1. Na2GaAlSi2O8 (P-4, No. 81): r²SCAN V/N 13.3 Å3/atom
2. Sr2P (P-3m1, No. 164): r²SCAN V/N 43.2 Å3/atom
3. Al2TaO4(PO4) (I-4): r²SCAN+rVV10 V/N 18.6 Å3/atom
4. KMg2Cd2As3 (R-3m, No. 166): PBEsol V/N 25.1 Å3/atom